AuInO2 (space group R-3m) | DFT (r2SCAN) | distance to the convex hull: 26 meV/atom | cohesive energy per atom: 4.05 eV per atom | theoretical density: 9.67 g/cm3 | ΔEf with SOC: -1.160 eV per atom